## non-crystalline In–Ga–Zn oxide with [In]:[Ga]:[Zn] = 3:1:1, In atom (neighbours O at 2.02, 2.08, 2.14 and 2.27 Å; nearest metal In at 3.11 Å; 3.53 Å from the defect) at an O vacancy (charge +2; the missing O was bonded to 2 In and 2 Zn; nearest metals In at 2.0 Å, In at 2.2 Å, Zn at 2.6 Å, Zn at 2.9 Å and Zn at 3.1 Å)
HSE06 ΔSCF on r2SCAN geometries results
remark: not checked against measurements; a learned potential made the glass; includes a lasting rearrangement of the glass; without the cell's charged background, about 0.2 eV higher per unit of positive charge
In 3d XPS binding energy shift vs. the mean over In atoms in the defect-free film: 1.04 eV

## aqueous conversion of [Sc(C2H7O7P2)(H2O)6]²⁺ (square antiprismatic, singlet, ligand bound by 2 phosphoryl O, protonated at alcohol O and phosphoryl O ×3) to [Sc(C2H7O7P2)(H2O)5]²⁺ (capped trigonal prismatic, singlet, ligand bound by 2 phosphoryl O, protonated at alcohol O and phosphoryl O ×3), balanced by liquid water; ligand, in any protonation state: 1-hydroxyethane-1,1-diphosphonate
LC-ωPBE-D3(BJ)/SMD//B3LYP-D4 with no outer waters results
remark: not checked against measurements
standard Gibbs free energy change at 25 °C: -11.9 kJ/mol

## oxygen-vacancy–hydrogen complex near the interface of an amorphous Al₂O₃ film on amorphous SiO₂, 2.6 Å into the amorphous Al2O3 from interface 1
r2SCAN results
remark: one site in one model; includes a wider rearrangement of the stack; a lower structure may be missing; not checked against measurements
reaction energy of passivation with H₂ as the atomic reservoir, E_F at midgap of amorphous Al₂O₃ (negative if exothermic): -0.21 eV

## Ru(0001) surface with a (2×2) overlayer of O in hcp hollows at 0.25 ML coverage, band of the rock of CH3 bonded to C (mixed with the twist of CH2 bonded to C and Zn; the highest in wavenumber of 4 such; one mode per cell) at the reacting site after the step ZnEt2 → ZnEt* + Et*, 1.0 nm² cell
r2SCAN+rVV10 results
remark: not checked against measurements; the product may have lower forms
integrated IR absorption intensity per cell, polarised along the surface normal: 0.0 km/mol

## Ga-terminated GaSb(001)/Al₂O₃ heterostructure, O atom (bonded to 1 Al at 1.71 Å and 2 Ga at 1.97 to 2.03 Å; 0.4 Å into the GaSb from the interface) in a stack
r2SCAN ΔSCF on HSE06 geometries results
remark: atoms' shifts narrowly missed their lab check; one small model of the interface; includes this model's interface dipole
O 1s XPS peak shift towards higher binding energy from the average position inside the amorphous Al₂O₃: -2.07 eV

## β-Si3N4(0001) with 6.0 NH2 and 6.0 NH per nm², N atom (in Cl4H3N2Si2; bonded to 2 H and N; donating an H bond to N) of the adsorbed product of the step N-Si(SiCl3)Cl2* + N2H4 → N-Si(SiCl3)Cl(NHNH2)* + HCl (earlier: Si2Cl6 binds at N-H and loses Cl as HCl; SiCl3 = trichlorosilyl), coverage 0.67 per nm²
r2SCAN+rVV10 results
remark: the product may have lower forms
distance from N to its nearest bonded H neighbour: 1.01 angstrom
longest N-H bond distance: 1.02 angstrom
d(N–N): 1.43 angstrom
donated H-bond length (H···N): 2.25 angstrom
height along the surface normal, measured from the adsorbate-free slab's topmost heavy atom: 1.9 angstrom

## amorphous In-Ga-Zn oxide (In:Ga:Zn = 2:1:2), Zn atom (bonded to 4 O at 1.91 to 2.01 Å), defect-free, quenched sample 7
r2SCAN results
remark: such values missed their lab check; a learned potential made the glass
C_Q (e²qQ/h) of ⁶⁷Zn: 12.0 MHz
asymmetry η_Q of the quadrupole coupling tensor: 0.87

## ZrO₂ (polar orthorhombic Pca2₁) doped with Zn on 3.12% of the cation sublattice and charge-balanced by vacancies on 1.56% of O sites, (111) film at 0% biaxial strain, one quasi-random Zr31ZnO63 cell, lowest unconstrained path found for polarization reversal in 32 formula units
r2SCAN+rVV10 results
remark: not checked against measurements
ΔE_sw (switching barrier): 25.0 meV per formula unit